DFT results

crystal, case, theory, remark, result
Ge-doped polar orthorhombic ZrO2 (Pca2₁) with Ge on 6.25% of cation sites, "in-plane cell vectors of the polar phase's (001) plane scaled by +1% biaxial strain, own orientation of lowest energy, one special quasi-random Zr30Ge2O64 cell", DFT-r2SCAN, not checked against measurements, shortest edge of the pseudocubic cell 5.030 Å; middle edge of the pseudocubic cell 5.104 Å; longest edge of the pseudocubic cell 5.372 Å
"Ti-site co-substituted SrTiO3 perovskite (1 Al + 1 Nb, 8-f.u. cell)", "most stable of the arrangements considered, mechanically free, symmetry Pm", DFT-PBEsol, not checked against measurements, "lowest zone-center optical phonon (40-atom cell, no LO-TO splitting) 53 cm-1; highest zone-center optical phonon (40-atom cell, no LO-TO splitting) 836 cm-1"
gas-phase dissociative ionization e⁻ + Cu(PMe3) → Cu⁺ + PMe3 + 2 e⁻, -, ωB97M-V//ωB97X-D3(BJ), not checked against measurements, thermochemical threshold energy at 0 K 8.48 eV
aqueous cleavage of the Si-N bond of Si(OH)2-NH in the ring Si(OH)2NH(SiH2NH)2 (a cluster model of silicon nitride) by F⁻, "with 3 extra explicit water molecules and 1 M etchant, via an associative route", LC-ωPBE-D3(BJ)/SMD//B3LYP-D4, this method missed its lab check; the change with temperature is unreliable; ωB97M-V's Si-N barriers are far below those from measured etch rates, "log10 of the Eyring rate per bond in s⁻¹ (80 °C, 1 mol/L of etchant) 0.3"